DFT results

FeRh5Pt4 in P4/mmm, Ni substituting for Pt (site 2 of 2), 25% Ni / AM05 (remark: not the ground state) / D(E) averaged from about 0.4 eV below to about 0.4 eV above E<sub>F</sub>: 1.498 states/eV per atom / DOS spin polarization near E<sub>F</sub>: 3.65 % / net spin magnetic moment per cell: 2.353 μ_B / maximum site-projected spin moment: 2.418 μ_B
Nb<sub>6</sub>AlGa in No. 200, neutral Nb vacancy (V<sub>Nb</sub>), supercell of 32 atoms / r²SCAN / D(E) averaged from about 0.4 eV below to about 0.4 eV above E<sub>F</sub>: 1.057 states/eV per atom
MgCd<sub>3</sub>Cu<sub>6</sub>Si<sub>2</sub> in No. 156 / HSE06 (remark: doubtful) / D(E) averaged from about 0.4 eV below to about 0.4 eV above E<sub>F</sub>: 0.170 states/eV per atom
NiAs-type ScTe in P63/mmc / HSE12s / D(E) averaged from about 0.4 eV below to about 0.4 eV above E<sub>F</sub>: 0.535 states/eV per atom
CsRbHgF6 in #156, neutral point defect O_i, periodic cell with 27 atoms / r2SCAN+D4 / D(E) averaged from about 0.4 eV below to about 0.4 eV above E<sub>F</sub>: 0.498 states/eV per atom
Ni<sub>5</sub>O<sub>8</sub> in No. 166, F incorporated on the O sublattice (F<sub>O</sub>) (3-fold site), substitution level 1/16 / GGA-PBEsol (remark: doubtful) / D(E) averaged from about 0.4 eV below to about 0.4 eV above E<sub>F</sub>: 0.434 states/eV per atom / DOS spin polarization near E<sub>F</sub>: 16.08 % / net spin magnetic moment per cell: 1.018 μ_B / maximum site-projected spin moment: 1.339 μ_B
tetragonal perovskite SrNbO<sub>3</sub> in No. 140, neutral Sr vacancy (V<sub>Sr</sub>), supercell of 40 atoms / LAK / D(E) averaged from about 0.4 eV below to about 0.4 eV above E<sub>F</sub>: 0.245 states/eV per atom
ScVCr2O6 in R3, neutral Sc-on-Cr antisite (site 2 of 2), 40-atom cell / GGA-PBEsol / D(E) averaged from about 0.4 eV below to about 0.4 eV above E<sub>F</sub>: 0.355 states/eV per atom / DOS spin polarization near E<sub>F</sub>: -88.02 % / net spin magnetic moment per cell: 13 μ_B / maximum site-projected spin moment: 2.311 μ_B
Heusler MnCo2Si in Fm-3m / GGA-PBEsol / D(E) averaged from about 0.4 eV below to about 0.4 eV above E<sub>F</sub>: 0.383 states/eV per atom / DOS spin polarization near E<sub>F</sub>: 61.63 % / maximum site-projected spin moment: 2.934 μ_B; vs measured: ordered moment = 3.57 μB (Heusler, for Mn)
CuSbAs<sub>2</sub> in No. 122, Sn incorporated on the Sb sublattice (Sn<sub>Sb</sub>), substitution level 1/8 / r²SCAN / D(E) averaged from about 0.4 eV below to about 0.4 eV above E<sub>F</sub>: 0.177 states/eV per atom
Nb<sub>3</sub>VGa<sub>2</sub>C<sub>2</sub> in No. 156, Ge incorporated on the Ga sublattice (Ge<sub>Ga</sub>) (next to 6 Ga, 3 Nb and 3 V), substitution level 1/8 / r2SCAN+SOC / D(E) averaged from about 0.4 eV below to about 0.4 eV above E<sub>F</sub>: 0.451 states/eV per atom
Sn<sub>4</sub>S<sub>7</sub>Te in No. 6, In incorporated on the Sn sublattice (In<sub>Sn</sub>) (site 2 of 4), 25% In doping / LDA (remark: doubtful: the average over energy may be far from the value at the Fermi level itself, and can even change the other way) / D(E) averaged from about 0.4 eV below to about 0.4 eV above E<sub>F</sub>: 0.260 states/eV per atom